Calculated properties

1. hexagonal Na3Bi in P63/mmc, (0001) surface, 4.8 Å film: WC (remark: doubtful: it includes the strain energy of another functional's geometry) surface energy 0.28 J/m2
2. alpha-SnS in Pnma, (010) surface, 8.0 Å film: GGA-PBE surface energy 0.33 J/m2
3. distrontium nitride(11-20) in No. 166, slab thickness = 3.8 Å: PET-OMAD-S (machine-learned potential) surface energy 0.31 J/m2
4. antifluorite Mg2Sn in Fm-3m, (111) surface, 15.6 Å film: SevenNet-l3i5 (machine-learned potential) surface energy 0.36 J/m2